ωB97X-D3(BJ) predicts that the gas-phase ligand exchange Pt(acac)2 + SiH(CH3)3 → PtH(acac) + Si(CH3)3(OC(CH3)(CHC(CH3)(O))) (acac: acetylacetonate) has a d(Pt-O) for the reacting bond of reactant 1 of 1.99 Å, a Mayer bond index for the Pt-O bond that reacts in the first reactant of 1.21, a Pt Hirshfeld charge (first reactant) of 0.34 e, a bond distance d(Si–H) (reactant 2, reacting bond) of 1.49 Å, a Mayer bond index for the Si-H bond that reacts in the second reactant of 0.94 and a Hirshfeld charge of the silicon atom in the second reactant of 0.36 e.